DFT results

| Formula | Space group | Theory | Result |
|---|---|---|---|
| CaMnSnO4 | Imma | r2SCAN+U | average on-site force constant of Ca 162 N/m; average on-site force constant of Mn 130 N/m; average on-site force constant of Sn 406 N/m; average on-site force constant of O 176 N/m |
| InRuO4 | P2/c | r²SCAN | average on-site force constant of In 236 N/m; average on-site force constant of Ru 558 N/m; average on-site force constant of O 215 N/m |
| InNbO4 | Pnc2, #30 | r²SCAN | average on-site force constant of In 254 N/m; average on-site force constant of Nb 517 N/m; average on-site force constant of O 216 N/m |
| Heusler Co2NbGa | - | r²SCAN | average on-site force constant of Co 140 N/m; average on-site force constant of Nb 230 N/m; average on-site force constant of Ga 149 N/m |
| KRhF6 | R-3, #148 | r²SCAN | average on-site force constant of K 25 N/m; average on-site force constant of Rh 895 N/m; average on-site force constant of F 145 N/m |
| Mg2TeSe | I-42d | r2SCAN+rVV10 | average on-site force constant of Mg 89 N/m; average on-site force constant of Te 99 N/m; average on-site force constant of Se 107 N/m |
| CuCo2(PO4)2 | P-1, #2 | r2SCAN+U | average on-site force constant of Cu 222 N/m; average on-site force constant of Co 174 N/m; average on-site force constant of P 978 N/m; average on-site force constant of O 345 N/m |
| Ca6Bi2AsP | P21/c | r2SCAN+rVV10 | average on-site force constant of Ca 68 N/m; average on-site force constant of Bi 60 N/m; average on-site force constant of As 114 N/m; average on-site force constant of P 116 N/m |
| Mn7F16 | R-3, #148 | r2SCAN+U | average on-site force constant of Mn 215 N/m; average on-site force constant of F 99 N/m |
| WNiP2 | P63/mmc, #194 | r²SCAN | average on-site force constant of W 317 N/m; average on-site force constant of Ni 133 N/m; average on-site force constant of P 231 N/m |
| ZrCl4 | P2/c, #13 | r2SCAN+rVV10 | average on-site force constant of Zr 267 N/m; average on-site force constant of Cl 91 N/m |
| Ba2Cu3O5 | Cmmm | r²SCAN | average on-site force constant of Ba 107 N/m; average on-site force constant of Cu 211 N/m; average on-site force constant of O 132 N/m |